{"formula": "rhombohedral InGaS₂", "sg": "R3m", "case": "-1% equibiaxial strain in (0001)", "xc": "MACE-MPA-0+D3(BJ) (machine-learned potential)", "remark": "without LO-TO splitting", "top optical phonon [cm⁻¹]": 329}